amorphous HfO2 with 6.7 OH per nm², H2O adsorbed on a full inhibitor layer of chlorotrimethylsilane (bound by SiMe3Cl + H* → SiC3H9* + HCl; 2.5 per nm²), 1.19 nm² cell; transition-state theory on ωB97M-V//r²SCAN+rVV10 (remark: r2SCAN+rVV10 missed its lab check on layers' densities and losses; one patch of a glass that a learned potential made); Arrhenius activation energy of molecular desorption (250 °C) 0.92 eV; log10 of the rate constant of molecular desorption in s⁻¹ (150 °C) 5.6; log10 of the rate constant of molecular desorption in s⁻¹ (250 °C) 7.7; log10 of the rate constant of molecular desorption in s⁻¹ (350 °C) 9.1; log10 of the rate constant of molecular desorption in s⁻¹ (450 °C) 10.1
model SiOCH: methylated a-SiO$_2$, 2.8 Si-CH$_3$ nm⁻², 1.4 OH nm⁻², CF3COOH adsorbed, 1.45 nm² surface unit cell; transition-state theory on r²SCAN+rVV10 (remark: not checked against measurements; one patch of a glass that a learned potential made; the slab may have a lower form); Arrhenius activation energy of molecular desorption (250 °C) 0.73 eV; log10 of the prefactor of molecular desorption in s⁻¹ (250 °C) 17.5; log10 of the rate constant of molecular desorption in s⁻¹ (150 °C) 8.8; log10 of the rate constant of molecular desorption in s⁻¹ (250 °C) 10.4; log10 of the rate constant of molecular desorption in s⁻¹ (350 °C) 11.6; log10 of the rate constant of molecular desorption in s⁻¹ (450 °C) 12.4
clean (110) surface of tungsten, (cyclopentadienyl)tris(dimethylamido)hafnium adsorbed on a full inhibitor layer of CF3COOH (bound by CF3COOH → C2OF3* + O* + ½ H2; 3.4 per nm²), 1.48 nm² surface unit cell; transition-state theory on r²SCAN+rVV10 (remark: not checked against measurements; the adsorbed precursor is ionized, so this holds only at about one per cell; with estimated vibrations); Arrhenius activation energy of molecular desorption (250 °C) 1.20 eV; log10 of the prefactor of molecular desorption in s⁻¹ (250 °C) 19.1; log10 of the rate constant of molecular desorption in s⁻¹ (150 °C) 4.8; log10 of the rate constant of molecular desorption in s⁻¹ (250 °C) 7.6; log10 of the rate constant of molecular desorption in s⁻¹ (350 °C) 9.4
clean (0001) surface of ruthenium, MoCl5 adsorbed on a full inhibitor layer of trimethoxy(propyl)silane (bound by Si(nPr)(OMe)3 → SiC6H15O3* + ½ H2; 1.9 per nm²), 1.57 nm² surface unit cell; transition-state theory on rev-vdW-DF2//r²SCAN+rVV10 (remark: not checked against measurements; its electronic state is in doubt; the inhibitors move aside, over an unknown barrier; with estimated vibrations); Arrhenius activation energy of molecular desorption (400 °C) 3.64 eV; log10 of the rate constant of molecular desorption in s⁻¹ (250 °C) -16.5; log10 of the rate constant of molecular desorption in s⁻¹ (400 °C) -8.6; log10 of the rate constant of molecular desorption in s⁻¹ (550 °C) -3.7
a-Si$_3$N$_4$ surface bearing 4.3 NH$_2$ groups and 4.3 NH groups per nm², bis(cyclopentadienyl)ruthenium adsorbed on a full inhibitor layer of acetic acid (bound by AcOH + NH2* → C2H3O2* + NH3; 4.3 per nm²), 1.16 nm² surface unit cell; transition-state theory on optB88-vdW//r²SCAN+rVV10 (remark: not checked against measurements; one patch of a glass that a learned potential made; the slab has a lower form; with estimated vibrations); Arrhenius activation energy of molecular desorption (250 °C) 0.83 eV; log10 of the rate constant of molecular desorption in s⁻¹ (150 °C) 6.4; log10 of the rate constant of molecular desorption in s⁻¹ (250 °C) 8.3; log10 of the rate constant of molecular desorption in s⁻¹ (350 °C) 9.6
amorphous Al2O3 with 7.2 OH per nm², MoCl5 adsorbed on a full inhibitor layer of pyrrole (bound by pyrrole + OH* → C4H4N* + H2O; 2.7 per nm²), 1.11 nm² cell; transition-state theory on r²SCAN+rVV10 (remark: not checked against measurements; one patch of a glass that a learned potential made; the slab has a lower form; with estimated vibrations); Arrhenius activation energy of molecular desorption (400 °C) 1.41 eV; log10 of the prefactor of molecular desorption in s⁻¹ (400 °C) 19.4; log10 of the rate constant of molecular desorption in s⁻¹ (250 °C) 5.8; log10 of the rate constant of molecular desorption in s⁻¹ (400 °C) 8.8; log10 of the rate constant of molecular desorption in s⁻¹ (550 °C) 10.8
clean (110) surface of molybdenum, diethylzinc adsorbed on a full inhibitor layer of aniline (bound by aniline → C6H6N* + ½ H2; 2.6 per nm²), 1.54 nm² surface unit cell; transition-state theory on rev-vdW-DF2//r²SCAN+rVV10 (remark: not checked against measurements; its electronic state is in doubt; with estimated vibrations); Arrhenius activation energy of molecular desorption (250 °C) 0.41 eV; log10 of the rate constant of molecular desorption in s⁻¹ (150 °C) 12.0; log10 of the rate constant of molecular desorption in s⁻¹ (250 °C) 13.0
clean TiN(100), MoCl5 adsorbed on a full inhibitor layer of 1,3-dimethylimidazol-2-ylidene (bound by IMe → C5H7N2* + ½ H2; 3.4 per nm²), less one molecule per cell,, 1.78 nm² surface unit cell; transition-state theory on rev-vdW-DF2//r²SCAN+rVV10 (remark: not checked against measurements; its electronic state is in doubt; with estimated vibrations); Arrhenius activation energy of molecular desorption (400 °C) 4.97 eV; log10 of the rate constant of molecular desorption in s⁻¹ (250 °C) -28.6; log10 of the rate constant of molecular desorption in s⁻¹ (400 °C) -18.0; log10 of the rate constant of molecular desorption in s⁻¹ (550 °C) -11.2